Computed values

compound  symmetry  case  theory  result
Ti2NbN3  P-3m1  -  PBE  density of states within about 0.2 eV of the Fermi energy 0.475 states/eV per atom
ZrTiH2  Pmmm  +3% uniaxial strain along [010], other dimensions held  RPBE  density of states within about 0.2 eV of the Fermi energy 0.636 states/eV per atom; mean Fermi velocity ⟨v_F⟩ 2.643 10⁵ m/s; energy relative to the unstrained structure 5.668 meV atom⁻¹; uniaxial tensile stress (negative in compression) 4.845 GPa
FeZr6Te2  P-62m  (0001) in-plane biaxial strain of -3%  PBE  density of states within about 0.2 eV of the Fermi energy 1.058 states/eV per atom; energy relative to the unstrained structure 24.86 meV atom⁻¹; mean in-plane normal stress in the tension-positive convention -5.912 GPa
ordered NaIn0.5Al0.5  F-43m  constrained to the Na2InGa lattice  LDA  density of states within about 0.2 eV of the Fermi energy 0.210 states/eV per atom; mean Fermi velocity ⟨v_F⟩ 6.514 10⁵ m/s